Computed values

DD-PBE0 on HSE06 geometries predicts that a Zn interstitial adjacent to N substituting for O in B4 ZnO (charge +2, spin 1/2, about C1 symmetry, nucleus: Zn with 3 O at 1.85 to 2.20 Å, 1 N at 1.97 Å and 2 Zn at 2.48 to 2.67 Å, 1.97 Å from the atom with the most spin) (remark: the isotropic part lacks core polarization) has an isotropic ⁶⁷Zn hyperfine coupling a of -22.0 MHz and an axial ⁶⁷Zn hyperfine coupling b (A∥ = a + 2b) of -1.82 MHz.

HSE06 predicts that a Zn monovacancy adjacent to N substituting for O in InGaZnO4 [P2/m] (Ga and Zn ordered in rows, charge -2, spin 1/2, on the O site with 2 Ga and 2 Zn at a mean 2.03 Å, about Cs symmetry, nucleus: Zn with 1 N at 1.95 Å and 4 O at 2.00 to 2.15 Å, 1.95 Å from the atom with the most spin) (remark: the isotropic part lacks core polarization) has an isotropic ⁶⁷Zn hyperfine coupling a of -29.6 MHz and an axial ⁶⁷Zn hyperfine coupling b (A∥ = a + 2b) of -1.26 MHz.

PBEsol on HSE06 geometries predicts that a substitutional Zn dopant adjacent to a substitutional Sn dopant in c-Si (charge -1, spin 1/2, about C3v symmetry, nucleus: Zn with 3 Si at 2.33 to 2.34 Å and 1 Sn at 2.66 Å, part of the defect, 2.66 Å from the atom with the most spin) (remark: the isotropic part lacks core polarization) has an isotropic ⁶⁷Zn hyperfine coupling a of 15.9 MHz and an axial ⁶⁷Zn hyperfine coupling b (A∥ = a + 2b) of 8.49 MHz.